Mg3CdSn2O6 (Pm), neutral Mg interstitial, 24-atom cell
functional: LDA
calculated E_gap (HOMO-LUMO): 0.449 eV

Ta (Im-3m), Mg substituting for Ta, 1 in 32
functional: r²SCAN
substitution energy: 1.19 eV

bridgmanite (MgO3Si) (Pnma), Br_O defect (4-fold site), 1 out of 24
functional: GW (G₀W₀@r²SCAN)
calculated largest energy gap near the Fermi level: 5.439 eV
calculated E_gap (HOMO-LUMO): 1.513 eV
experimental value: undoped MgO3Si (enstatite, Pbca): band gap 8.8 eV (300 K, normal-incidence specular reflectance)

C3Si2Ti (P3m1)
functional: PBEsol
atomic volume: 11.2 Å³/atom

MoTa6 (I4/mmm), vanadium substituting for Ta (site 2 of 3), 1 out of 30
functional: r²SCAN
density of states within about 0.4 eV of the Fermi energy: 1.142 states/eV per atom

ordered In0.25Ga0.75P0.75As0.25 (R3m), neutral P_Ga defect (site 2 of 3), pure-element reservoirs, 32-atom supercell
functional: HSE06
remark: doubtful: it includes the strain energy of another functional's geometry
defect formation enthalpy ΔH_f: 3.09 eV

MoTe2 (P-6m2)
functional: OFR2
effective mass of electrons: 0.58 m_e

Ba3CaO9Rh2 (P-3m1), F_O defect (next to 1 Rh), 1 out of 18
functional: r²SCAN+rVV10
remark: doubtful: it includes the strain energy of another functional's geometry
substitution energy: -2.14 eV

HgO6PdRh2 (Cmmm), F_O defect (2-fold site), 1 out of 18
functional: r²SCAN
substitution energy: -1.63 eV

AlF6Fr2Tl (Fm-3m), (110) surface plane, thickness t = 12.9 Å
functional: r²SCAN
calculated lowest direct bandgap: 5.323 eV

NaAlF4 (Cmcm), (110) surface, 3.5 Å film
functional: vdW-DF-cx
conduction band minimum below the vacuum level: 1.89 eV

Lu2O2Se (P-3m1), (11-20) surface plane, thickness t = 3.7 Å
functional: TM
E_vac − E_VBM: 5.05 eV

BaMoO6W (P312)
functional: PBEsol
density of states within about 0.4 eV of the Fermi energy: 0.386 states/eV per atom
spin polarization near E_F: 78.52 %
maximum atom-resolved spin moment: 1.402 μB

Au5Sn (R32), Bi_Sn defect, 1 out of 4
functional: r²SCAN
density of states within about 0.4 eV of the Fermi energy: 0.283 states/eV per atom

Ag2Al (P-62m)
functional: OFR2
density of states within about 0.4 eV of the Fermi energy: 0.267 states/eV per atom

Co4Ni2Cu (P3m1)
functional: optB88-vdW
remark: doubtful: it includes the strain energy of another functional's geometry
E_f: 0.02 eV/atom